First-principles data

## LaPd2Al [R-3m]
DFT (r2SCAN) results
bulk resistivity at room temperature: 16.7 uOhm cm

## ZrV2Al2 [P4/mbm]
DFT (PBEsol) results
average DOS within approximately ±0.2 eV of the Fermi level: 0.902 states/eV per atom
G$_H$: 66.56 GPa
aggregate Young's modulus Y (VRH): 172.1 GPa
second-order elastic constant C$_{11}$: 200.1 GPa
second-order elastic constant C$_{12}$: 114.8 GPa
second-order elastic constant C$_{13}$: 110.6 GPa

## orthorhombic ordered MgZn0.5Cd0.5TiO4 [Imm2, no. 44]
PBE0 results
volume per atom: 11.2 A^3/atom

## orthorhombic Na$_4$Ag$_2$Br$_3$Cl$_3$ [Amm2]
PET-OMat-S+D3(BJ) (machine-learned potential) results
G$_H$: 13.65 GPa
aggregate Young's modulus Y (VRH): 35.77 GPa
highest Gamma-point phonon wavenumber of the calculated cell: 198.8 cm-1
ΔH$_{mix}$ relative to Na$_2$AgCl$_3$ (I4/mmm) and Na$_2$AgBr$_3$ (I4/mmm): 6.491 meV atom⁻¹
Poisson's ratio ν$_H$ in the Hill approximation: 0.310
longitudinal acoustic velocity (polycrystalline average): 3.561 km s⁻¹

## orthorhombic TiSnS$_2$Se$_2$ [Imm2]
DFT (r2SCAN) results
ΔE$_f$: -0.88 eV/atom

## PdPt3S8 [P-3m1]
SCAN+rVV10 results
ΔE$_f$: -0.53 eV/atom

## rhombohedral Rb$_4$PI [R-3m]
DFT (r2SCAN) results
remark: doubtful: the gap is so narrow that the bands may be crossed or inverted
calculated energy band gap: 0.05 eV

## rhombohedral CsAgCl$_2$ [R-3m]
SCAN0 results
calculated E$_g$^dir: 6.298 eV